Calculated properties

1. gaseous Mo(iPrCp)2, name: bis(isopropylcyclopentadienyl)molybdenum: G0W0@ωB97X-D3(BJ)//ωB97X-D3(BJ) (remark: not checked against measurements) binding energy of occupied level 25, counted from the highest, with levels of like energy grouped 19.5 eV, binding energy of occupied level 26, counted from the highest, with levels of like energy grouped 22.1 eV, binding energy of occupied level 27, counted from the highest, with levels of like energy grouped 22.2 eV, binding energy of occupied level 28, counted from the highest, with levels of like energy grouped 25.0 eV, binding energy of occupied level 29, counted from the highest, with levels of like energy grouped 26.6 eV
2. intermediate species in the vapor-phase reaction between PtCl₂(CO)₂ and SiHCl₃ that yields Pt(SiCl₃)Cl(CO)₂ and HCl, singlet, containing the reactant's Pt–Cl bond and the product's Pt–Si bond but no other reacting bond: r2SCAN-D4//ωB97X-D3(BJ) (remark: not checked against measurements) H − H(separated reactants) at 298 K 35.7 kJ/mol
3. amorphous In-Ga-O with In:Ga = 1:5, O atom (neighbours Ga at 1.95 Å (which has 4 O), Ga at 1.98 Å (5 O), Ga at 2.01 Å (5 O), Ga at 2.27 Å (5 O); 3.87 Å from the defect) at an O vacancy (charge +2; the missing O was bonded to 1 In and 2 Ga; nearest metals Ga at 2.4 Å, Ga at 2.6 Å, In at 2.6 Å, In at 3.0 Å and Ga at 3.1 Å): r²SCAN (remark: such values missed their lab check; a learned potential made the glass; includes a lasting rearrangement of the glass) ¹⁷O NMR quadrupolar coupling parameter C_Q 3.62 MHz, quadrupole asymmetry parameter η 0.43
4. clean Ir(111) single-crystal surface, ordered monolayer of the amine C18H39N (R-NH2 → RNH2*, R = octadecyl), coverage 4.49 molecules nm⁻², 2 per surface cell: rev-vdW-DF2 (remark: this kind of calculation missed its lab check; such tilts were far too large) mean polar angle of the tail axes w.r.t. the surface normal 38 °
5. N vacancy decorated with 2 H atoms in the interfacial region of Si₃N₄ on the polar faces of Al₀.₂₅Ga₀.₇₅N, cation-polar (0001) Al₀.₂₅Ga₀.₇₅N/Si₃N₄ interface #1, site 1.4 Å into Al₀.₂₅Ga₀.₇₅N: TASK (remark: one site in one model; its depth differs with its charge; the same calculation in HSE06 missed its lab check) E(+1/-1) − EV, with EV of Al₀.₂₅Ga₀.₇₅N 3.07 eV
6. β-Si3N4(0001) with 6.0 NH2 and 6.0 NH per nm², reaction N-WF3(NH2)2* + NH3 → N-WF2(NH2)3* + HF (co-reactant's ligand exchange; following N-H* + WF6 → N-WF5* + HF and then N-WF5* + NH3 → N-WF4(NH2)* + HF and then N-WF4(NH2)* + NH3 → N-WF3(NH2)2* + HF; the grafted W is bonded to one N of the surface; one surface proton has also moved), 1.50 nm² cell: HSE06-D3(BJ)//r2SCAN+rVV10 calculated E_gap (thin slab, incl. surface states, before reaction) 4.23 eV, slab HOMO energy vs. vacuum before reaction -6.25 eV, pre-reaction slab LUMO (vs. vacuum) -2.02 eV, calculated HOMO–LUMO gap of the thin slab after reaction (including surface states, any gaseous by-product removed) 4.33 eV, highest occupied level of the slab relative to the vacuum level after the reaction and removal of any gaseous product -6.33 eV, post-reaction slab LUMO (vs. vacuum, any volatile product removed) -1.99 eV
7. Ga vacancy near the Al₂O₃/Ga-terminated GaAs(001) interface, depth 0.1 Å into GaAs from interface 1 (top cation-terminated GaAs(001)/Al₂O₃ interface), bonded to 2 As and 3 O: HSE06 (remark: one site in one model) M_tot (spin) for charge state -2 1 Bohr magnetons, R_min(O-O) across the vacancy (charge -2) 2.97 angstrom, largest local magnetic moment by Hirshfeld analysis, on As, charge state -2 0.32 Bohr magnetons
8. alpha-Al₂O₃, (Y_Al–Hᵢ) defect complex, charge -1, atom: Y with 1 H at 1.83 Å and 6 O at 2.10 to 2.27 Å, part of the defect: r²SCAN net Bader charge on Y in the ground state 2.08 e
9. amorphous In-Zn oxide (In:Zn = 1:2), In atom (bonded to 6 O at 2.14 to 2.24 Å), defect-free, quenched sample 5: LAK on r2SCAN geometries (remark: such values missed their lab check, which had only other elements; a learned potential made the glass) ¹¹⁵In nuclear quadrupole coupling constant (C_Q) -137 MHz
10. rutile TiO₂, (Ga_Ti–Hᵢ) defect complex, charge -1, spin 1/2, about C1 symmetry, nucleus: Ti with 6 O at 1.95 to 2.04 Å, with the most spin: PBEsol on HSE06 geometries integrated spin magnetization in the atom's Voronoi volume 0.374 electrons
11. clean Si(100)-p(2×2) with buckled dimers, one impact of a neutral 25 eV C atom, impacting along the normal, in-plane distances 1.79 Å from the uppermost Si and 0.84 Å from an Si 1.4 Å below the top, at 0 K: r2SCAN molecular dynamics (remark: not checked against measurements; not converged with the k-mesh; one trajectory, not a mean) relaxed depth of the C that stays below the host's highest atom, negative above it 2.1 angstrom, broken-bond count in the slab among the atoms that remain, after relaxation 11, count of newly formed bonds among the remaining slab atoms after relaxation 12
12. uncovered (110) face of tungsten, surface W atom (bonded to H and 10 W; level with the adsorbate-free surface's top heavy atom; one of 2 alike) beside the adsorbed product of the step NH3 → NH2* + H* (NH3 dissociates at a bond to H), surface concentration Γ = 0.88 nm⁻²: r2SCAN on r2SCAN+rVV10 geometries (remark: the product may have lower forms) net Bader charge of the tungsten atom in the ground state 0.13 e, Q_Bader of W (final state, incl. core-hole charge) -0.44 e
13. AlH2(CH3) adsorbed on Al/Cu-terminated η2-CuAl(001) (axes b < c < a): optB88-vdW//rev-vdW-DF2 (remark: the same calculation in rev-vdW-DF2 missed its lab check on binding energies) ΔG of adsorption at 200 °C and a pressure of 10 Pa, harmonic adsorbate model -0.89 eV, ΔG of adsorption at 300 °C and a pressure of 10 Pa, harmonic adsorbate model -0.63 eV, ΔG of adsorption at 400 °C and a pressure of 10 Pa, harmonic adsorbate model -0.37 eV
14. gaseous CCl3I, name: trichloroiodomethane: binary-encounter-Bethe (BEB) theory on G0W0 levels//ωB97X-D3(BJ) (remark: not checked against measurements) 12 eV total electron ionisation (EI) cross-section 0.738 Å², 15 eV total electron ionisation (EI) cross-section 3.20 Å², 20 eV total electron ionisation (EI) cross-section 7.33 Å², 30 eV total electron ionisation (EI) cross-section 12.7 Å², 50 eV total electron ionisation (EI) cross-section 16.7 Å², 70 eV total electron ionisation (EI) cross-section 17.1 Å²
15. Zn adsorbed on free-standing single-layer 2H-WS₂: r2SCAN+rVV10 (remark: such values missed their lab check) charge-state transition level (1+/0) referenced to the VBM 0.08 eV, charge-state transition level (1+/0) under the CBM 1.89 eV, (+1/0) transition level referenced to vacuum -5.87 eV
16. wurtzite GaN (P6₃mc), (Sc_Ga–V_N) defect complex, charge +2, spin 1/2, about Cs symmetry, nucleus: Ga with 4 N at 1.93 to 2.00 Å, 5.52 Å from the atom with the most spin, mean of 2 alike: DD-PBE0 on HSE06 geometries (remark: rough, as it's sensitive to the k-mesh; the isotropic part lacks core polarization) isotropic hf interaction constant a of ⁶⁹Ga 28.1 MHz, axial hyperfine coupling constant b of ⁶⁹Ga (with A∥ = a + 2b) 2.10 MHz
17. bixbyite In₂O₃ (Ia3̄), (N_O–Zn_In) defect complex, charge +3, C1 symmetry, local vibrational mode: the 3rd highest of 3: RPBE at r2SCAN's lattice (remark: its lab check passed, but had no case like this) harmonic wavenumber 645 cm-1
18. GaAs (F4̄3m), Ge substituting for As at the As core of a 90° Shockley partial, Burgers vector 1/6⟨112⟩, line along ⟨110⟩, glide plane (111), core structure: glide set, with the double-period reconstruction, one defect per 16.0 Å of line: r²SCAN (remark: this method missed its lab check in Si; includes the potential of a charged line, which depends on the cell) Eb to the dislocation (Eb > 0 attractive), EF − E_VBM = 0.2 eV 0.90 eV, Eb to the dislocation (Eb > 0 attractive), EF − E_VBM = 0.82 eV 0.90 eV
19. W(110)/a-SiO₂/W(110) MIM structure with 1.8 added oxygen atoms per nm², O atom (bonded to 1 Si at 1.60 Å and 1 La at 2.20 Å with an angle of 137°; bonded to the added La; 4.5 Å into the amorphous SiO2 from the electrode's outer plane) at La on Si's site (3.0 Å into the amorphous SiO2 from the electrode's outer plane) in a stack: LAK ΔSCF on r2SCAN geometries (remark: atoms' shifts narrowly missed their lab check; one small model of the interface; the stack has a lower, rebuilt form; includes a wider rearrangement of the stack; atoms move off their sites; the shift's zero is unsure by a few tenths of an eV) O 1s BE shift (reference: mean peak position in defect-free amorphous SiO₂, 3–5.5 Å from the metal) -1.94 eV
20. Pb2ZrTiO6 (R3m), interstitial Mn: r2SCAN with HSE06 band edges (remark: a lower state may be missing; less sure for a partly filled d or f shell; the host's gap is unsure) charge-state transition level (4+/3+) referenced to the VBM 0.78 eV, charge-state transition level (4+/3+) under the CBM 3.10 eV, charge-state transition level (3+/2+) referenced to the VBM 2.53 eV, charge-state transition level (3+/2+) under the CBM 1.35 eV, charge-state transition level (2+/1+) referenced to the VBM 3.18 eV, charge-state transition level (2+/1+) under the CBM 0.70 eV
21. B1 MgO, (Sc_Mg–Sc_Mg) defect complex, global-minimum configuration found for each charge state: DD-r2SCAN (remark: not checked against measurements) charge-state +1 relaxation volume, Fermi level pinned to the valence band edge 10.0 Å³, relaxation volume for q = +1, EF at the CBM 20.4 Å³
22. F-43m CdTe host with aluminum incorporated at 6.25% of the cadmium lattice positions (9.0×10²⁰ cm⁻³), periodic doping, neutral charge state, lattice vectors held at pristine r2SCAN+rVV10 values, SOC off: HSE06 on r2SCAN geometries (remark: not checked against measurements) folding-corrected band slope dE/dk at the Fermi surface relative to the undoped band's 1, unfolded-band spectral weight at kF 88 %, Al-projected weight of the band at EF 7.7 %, band weight on replaced host atom (undoped, at FS) 3.4 %
23. α-cristobalite SiO2(101) with 4.9 single silanols per nm², band of the Si-O stretch of O bonded to Hf and Si (mixed with the Hf-O stretch of O bonded to Hf and Si; one mode per cell) at the reacting site before the step O-HfCl3* + iPrOH → O-HfCl2(OiPr)* + HCl (earlier: HfCl4 binds at O-H and loses Cl as HCl), 1.6 nm² cell: PBEsol mean internuclear distance r of the bonds taking part in the stretch 1.629 angstrom
24. SiC (F4̄3m), C-site P at the 30° Si-core Shockley partial, Burgers vector 1/6⟨112⟩, line along ⟨110⟩, glide plane (111), core structure: glide set, with its core atoms paired along the line, one defect per 12.3 Å of line: HSE06 on r2SCAN geometries (remark: the same calculation in r2SCAN missed its lab check in Si) dislocation binding energy of the defect with charge +1, positive if attractive 0.97 eV
25. wurtzite GaN with Be on 4.17% of the cation sites and Zr on 4.17% of the cation sites, stress-free, one quasi-random Ga44Be2Zr2N48 cell, uniform polarization reversal through the layered hexagonal structure: r2SCAN+rVV10 (remark: this method missed its lab check; real films switch at far lower fields) Ec,int from the path's maximum slope, forward direction 34.6 MV/cm, intrinsic Ec from the steepest slope of the path (backward) 34.2 MV/cm
26. In-Ga-Zn oxide (amorphous, 2:1:2 metal atomic ratio), O atom (bonded to 3 In; 2.09 Å from the defect) at interstitial H (charge +1; as a hydroxyl; nearest metals Zn at 2.5 Å, Zn at 2.6 Å, In at 2.8 Å, In at 2.8 Å and In at 3.2 Å): r²SCAN (remark: not checked against measurements; a learned potential made the glass; includes a lasting rearrangement of the glass; without the cell's charged background, about 0.2 eV higher per unit of positive charge; with the core hole its sign may differ) ΔEB(O 1s, initial state) with respect to the pristine-film O average -0.08 eV, defect-induced initial-state shift in the O 1s binding energy of the same atom 0.30 eV
27. decomposition of SiH₃CH₃* to CH₃* + SiH₃* on Si-terminated NbSi₂(101̄2) with an overlayer of 13.7 Si atoms nm⁻², lateral cell area: 1.53 nm²: r2SCAN+rVV10//rev-vdW-DF2 (remark: not checked against measurements; the surface itself rearranges; the layer rearranges into a higher form than its reference, and a lower one may exist; the layer has a lower arrangement that the search missed) reaction energy at infinite separation of the adsorbed species -1.16 eV
28. amorphous In-Ga-O with In:Ga = 2:1, Ga atom (bonded to 5 O; to 4 O without the defect; 3.77 Å from the defect) at interstitial H (charge -1; as H on metal; nearest metals Ga at 1.5 Å, In at 2.5 Å, Ga at 2.6 Å, Ga at 3.1 Å and In at 3.4 Å): r²SCAN (remark: such values missed their lab check; a learned potential made the glass; usually not the lowest form at this charge; includes a lasting rearrangement of the glass) ⁷¹Ga quadrupole coupling constant (C_Q) 18.7 MHz, quadrupole asymmetry parameter η 0.10
29. gaseous SiMe(OMe)3, name: trimethoxy(methyl)silane: binary-encounter-Bethe (BEB) theory on Hartree-Fock orbitals with an ωB97M-V threshold (remark: this method missed its lab check) σ_max (total electron-impact ionization) 17.8 Å²
30. clean AlN(101̄0), C atom (bonded to 2 H, C and Al; one of 2 alike) of intact adsorbed AlEt3, surface concentration Γ = 1.08 nm⁻²: r2SCAN ΔSCF on r2SCAN+rVV10 geometries (remark: its lab check passed, but had no case like this; partly dissociated, with a bond stretched by over 18%; at best metastable, as a reacted form is lower) BE(C 1s) relative to E_vac of the surface prior to adsorption (single-line experimental calibration) 288.58 eV
31. amorphous In-Ga-O with In:Ga = 1:2, O atom (bonded to 1 In and 2 Ga at 1.82 to 2.03 Å), no defects, quench #8: LAK on r2SCAN geometries (remark: such values missed their lab check; a learned potential made the glass) ¹⁷O NMR quadrupolar coupling parameter C_Q 4.97 MHz
32. In-Ga-Zn oxide (amorphous, 2:1:1 metal atomic ratio), hydroxyl's O at an O vacancy holding two H (charge +2): LAK ΔSCF on r2SCAN geometries (remark: a learned potential made the glass; without the cell's charged background, about 0.2 eV higher per unit of positive charge; some sites include a lasting rearrangement of the glass) O 1s ⟨ΔEb⟩ over 8 sites (zero at the mean O binding energy of the film without defects) 1.83 eV, O 1s BE shift vs. the defect-free film's O mean (lowest of 8 sites) 1.33 eV, ΔBE(O 1s) relative to the O mean in the defect-free film (max of 8 sites) 2.27 eV